Calculated properties

Se at the Si position (Se_Si) in beta-MoSi2 [P6222, No. 180] was studied in HSE06, where its r_min(Se–Mo), charge state q = +2 equals 2.54 Å, its Se displacement from the ideal lattice site, charge state +2 equals 0.02 Å, its r_min(Se–Mo), charge state q = 0 equals 2.57 Å and its Se displacement from the ideal lattice site, charge state 0 equals 0.04 Å.